When gaseous SnH2Ph⁺ (singlet, cation of: dihydrido(phenyl)tin) is calculated with ωB97X-D3(BJ), the central atom–ligand distance d(Sn–H) is 1.686 Å, the central atom–ligand distance d(Sn–C) is 2.040 Å, the C–Sn–H interatomic angle is 121 degrees and the ∠H–Sn–H is 118 degrees.

We ran ωB97X-D3(BJ) on gaseous SnH2Br2 (name: dibromodihydridotin) and found that its central atom–ligand distance d(Sn–H) is 1.690 Å, its central atom–ligand distance d(Sn–Br) is 2.447 Å, its ∠Br–Sn–Br is 107 degrees, its Br–Sn–H interatomic angle is 108 degrees and its ∠H–Sn–H is 117 degrees.

When the gas-phase ligand exchange Sn(N(CH3)2)4 + AlH3 → SnH(N(CH3)2)3 + AlH2(N(CH3)2) is calculated with ωB97X-D3(BJ), the length of the newly formed Sn–H bond in the first product is 1.71 Å, the Mayer bond order between the newly bonded Sn and H atoms in the first product is 0.94, the Sn Hirshfeld charge (first product) is 0.60 e, the newly formed Al–N bond distance in product 2 is 1.77 Å, the second-product Mayer bond order for the newly created Al–N bond is 1.20 and the Hirshfeld atomic charge of Al in the second reaction product is 0.49 e.

We ran ωB97X-D3(BJ) on gaseous SnHCl⁻ (doublet, anion of: chlorohydridotin) and found that its Sn–H separation is 1.794 Å, its Sn–Cl separation is 2.510 Å and its Cl–Sn–H interatomic angle is 93 degrees.

We ran ωB97X-D3(BJ) on gaseous SnH3(NEt2)⁺ (doublet, cation of: (diethylamido)trihydridotin) and found that its central atom–ligand distance d(Sn–H) is 1.684 Å, its Sn–N separation is 2.158 Å, its narrowest H–Sn–H angle is 116 degrees, its widest angle at tin between two Sn–H bonds is 117 degrees, its smallest hydrogen–tin–nitrogen angle is 99 degrees and its widest H–Sn–N angle is 103 degrees.

When gaseous SnH2Et⁻ (singlet, anion of: ethyldihydridotin) is calculated with ωB97X-D3(BJ), the central atom–ligand distance d(Sn–H) is 1.799 Å, the central atom–ligand distance d(Sn–C) is 2.231 Å, the C–Sn–H interatomic angle is 94 degrees and the ∠H–Sn–H is 93 degrees.